Simulation summary

GGA-PBEsol predicts that Sr$_2$CaMoO$_6$ (Fm$\bar{3}$m) has an electron effective mass of 0.85 m_e.
GGA-PBEsol predicts that HfZrO$_4$ (hafnium zirconate) (I4$_1$/a) has a lattice constant a of 5.056 Å, a lattice constant c of 10.32 Å, a density of 8.399 g/cm³ and a mean distance to the nearest neighbour of 2.070 Å.